Calculated properties

Within DFT (PBE), AlBe3Bi2P (No. 187) (under 2 GPa pressure) is found to have a density of states within about 0.2 eV of the Fermi level of 0.237 states/eV per atom.

Within DFT-LDA, AlNi4Ti (No. 216) is found to have a density of states within about 0.2 eV of the Fermi level of 0.875 states/eV per atom.

Ti2CN (Pmm2) (+1.2% biaxial strain in the (100) plane) was studied in DFT (PBE), where its density of states within about 0.2 eV of the Fermi level equals 0.756 states/eV per atom, its mean Fermi velocity equals 2.192 10⁵ m/s, its energy relative to the unstrained cell equals 4.688 meV/atom and its mean in-plane stress, positive in tension equals 5.803 GPa.

Within DFT (PBEsol), In2NSb (No. 8) (-3.6% uniaxial strain parallel to [100]) (remark: doubtful: the average over energy may be far from the value at the Fermi level itself, and can even change the other way) is found to have a density of states within about 0.2 eV of the Fermi level of 0.183 states/eV per atom.

Within DFT (PBEsol), CrHfN3Zr (No. 107) is found to have a density of states within about 0.2 eV of the Fermi level of 0.352 states/eV per atom, a spin polarisation near the Fermi level of 5.77 % and a largest spin moment on one atom of 2.534 μB.

Within DFT (PBE), Ba2O6RuTi (No. 123) ((100) biaxial strain, ε = +1.5%) is found to have a density of states within about 0.2 eV of the Fermi level of 0.382 states/eV per atom, a spin polarisation near the Fermi level of 16.98 %, an energy relative to the unstrained cell of 4.423 meV/atom and a mean in-plane stress, positive in tension of 3.704 GPa.

Within LDA (VWN), GeNiRuSi (No. 99) is found to have a density of states within about 0.2 eV of the Fermi level of 0.346 states/eV per atom.

WTi2 (I4/mmm) (+1.5% biaxial strain in the (001) plane) was studied in DFT (PBE), where its density of states within about 0.2 eV of the Fermi level equals 1.758 states/eV per atom and its mean Fermi velocity equals 2.566 10⁵ m/s.